First-principles data

When orthorhombic Pb2SSe in Pmm2 (at 1.5 GPa) is calculated with PBE+rVV10L (remark: doubtful: it includes the strain energy of another functional's geometry), the enthalpy relative to the P4/nmm phase is 3.66 meV per atom.